DFT results

| Crystal | Symmetry | System | Method | Result |
|---|---|---|---|---|
| cobalt platinum boride Co4PtB3 | I4/mcm | (102) face | DFT-r2SCAN | surface energy 1.91 J/m² |
| potassium yttrium silver oxide KY2AgO5 | P4/mbm | - | DFT-r2SCAN | formation energy -2.44 eV per atom |
| Ti7Sn16TeO48 | Cmmm | - | HSEsol | theoretical band gap with spin-orbit coupling 1.81 eV; density 6.34 g/cm³; energy above competing phases 55 meV/atom |
| titanium tungsten oxide Ti2W3O13 | C222_1 | - | r²SCAN+U | density 5.92 g/cm³; energy above competing phases 117 meV/atom; states at Fermi level 0.10 per eV per atom |
| Mg10Sb2Te7 | C2 | - | r²SCAN+rVV10 | volume 32.5 Å³ per atom |
| copper molybdenum oxide Cu2MoO6 | P4_2/mnm | treated as non-magnetic | r²SCAN+U | volume 10.3 Å³ per atom |
| ruthenium silicide Ru2Si | Pnma | (010) face | DFT-r2SCAN | work function 4.81 eV |
| hafnium tantalum carbide HfTaC2 | R-3m | - | DFT-r2SCAN | resistivity at 300 K of a square wire 8 nm wide in r2SCAN 29.8 μΩ cm |
| iron nickel silicide Fe2NiSi3 | P2_12_12_1 | treated as non-magnetic | DFT-r2SCAN | formation energy -0.35 eV per atom |
| CuSeO4(001) slab | P-1 | - | r²SCAN+U+rVV10 | ionization potential 8.28 eV |
| cobalt platinum germanide Co2Pt3Ge3 | Pbam | - | DFT-r2SCAN | shear modulus 37 GPa; Young's modulus 104 GPa |
| potassium lanthanum cobalt germanide K2LaCo4Ge4 | I4/mmm | - | r²SCAN+rVV10 | volume 19.9 Å³ per atom |
| Si6P2S9 | C2 | - | HSEsol | formation energy -0.58 eV per atom |
| TiTaNbMo2Tc2 | Cmmm | - | DFT-r2SCAN | bulk modulus 240 GPa |
| thallium rhodium ruthenium oxide Tl4RhRu3O14 | Pmma | - | DFT-r2SCAN | bulk modulus 174 GPa |
| Rh2In3 intermetallic | I4/mmm | (001) face | r²SCAN+rVV10 | work function 3.40 eV |